DFT results

Compound	System	Method	Remark	Result
a shorted capacitor of polar (Pca21) Hf0.5Zr0.5O2 (001) between Mo(110) electrodes	8 cation planes thick, ordered alloy, bcc Mo strained to fit the film, abrupt single-domain model, polarization counted from cubic fluorite, with 1/2 O removed and 1/2 N added for each outermost cation at its top interface, at the top electrode	r2SCAN+rVV10	this method missed its lab check; includes any change in the interface's bonding	electron barrier change ΔΦn upon polarization switching (away from the electrode minus toward it) 0.04 eV; effective screening length λ_eff 0.003 Å
bare Pt(111)	C atom (in C2H5Zn; bonded to 2 H, C and Zn) of the adsorbed product of the step ZnEt2 → ZnEt* + Et*, coverage 0.94 per nm²	RPBE ΔSCF on r2SCAN+rVV10 geometries	its lab check passed, but had no case like this; the program warned about the relaxation's electronic state; the product may have lower forms	C 1s core-level binding energy relative to EF (calibrated against one experimental peak) 282.83 eV
zircon (ZrSiO4)	substitutional Hf on the Si site (HfSi)	HSE06	this charge state isn't settled	minimum Hf–O interatomic distance in charge state +3 1.91 Å; off-center displacement of Hf (charge state +3) 1.46 Å; minimum Hf–O interatomic distance in charge state 0 1.89 Å; off-center displacement of Hf (charge state 0) 0.00 Å
W(110) slab with a p(2×1) array of O adatoms in threefold-coordinated hollows (½ monolayer)	Hf atom (in Cl3Hf; bonded to 3 Cl, and to 2 O and W of the surface) of the adsorbed product of the step HfCl4 → HfCl3* + Cl*, surface coverage 0.88 nm⁻²	r2SCAN+rVV10	the product may have lower forms	Hf-Cl bond length (min) 2.33 Å; longest Hf-Cl bond distance 2.57 Å; shortest Hf–O bond length to the surface 1.97 Å; distance from Hf to the farthest surface O atom bonded to it 2.06 Å; length of the Hf-W bond to the substrate 3.26 Å; vertical distance above the highest heavy atom of the adsorbate-free surface 1.4 Å